Simulation summary

Task: estimate the MACE-MPA-0 (machine-learned potential) result for a neutral Te vacancy (site 4 of 5) in BiSb3SeTe5 (Cm) (30-atom cell, from the pure elements) (remark: doubtful: it includes the strain energy of another functional's geometry).
Answer: formation energy 1.43 eV